Simulation summary

At the r²SCAN level, CaMn2Ga2 (space group Immm) shows a V/N of 19.2 Å³ per atom.
According to r²SCAN, Li5Mn3F12 (space group P-1) has a net magnetic moment μ of 0.00 μB/atom.
According to PBEsol+DMFT at 600 K with J = 0.3 eV, paramagnetic, CoNbBr$_6$ (space group No. 1) (j: 0.3, double counting: following, kelvin: 600) has a DMFT gap in the paramagnetic phase of 1.2 eV, a largest long-lived local moment along one axis in paramagnetic DMFT of 1.9 Bohr magnetons and a maximum DMFT instantaneous local moment √⟨m_z²⟩ of 1.91 Bohr magnetons.
According to r²SCAN, Pa$_2$USi (space group No. 140) (remark: the magnetic order is undecided) has a maximum local magnetic moment of 0.68 Bohr magnetons, a net magnetization of 0.00 T, an absolute value of the spin polarization at E$_F$ of 0.0 % and a magnetic energy difference ΔE = E$_{other}$ − E$_{FM}$ (lowest-energy other order) of -3 meV per magnetic atom.